compound & case & theory & remark & Ru 3d5/2 core-level binding energy relative to E$_F$ (calibrated against one experimental peak) [eV] \\
\hline
bare RuAl (110) substrate & surface Ru atom (bonded to 6 Al and 4 Ru, and to Si and Cl of the adsorbate; 0.2 Å above the adsorbate-free surface's top heavy atom; one of 2 alike) beside reacted Si2Cl6 (split into Cl3Si2 (on Ru) and 3 × Cl (on Al and Ru)), adsorbate coverage of 1.00 per nm² & RPBE ΔSCF on r2SCAN+rVV10 geometries & its lab check passed, but had no case like this; its calibration, in a metal, may not carry over; other products may be lower & 279.06 \\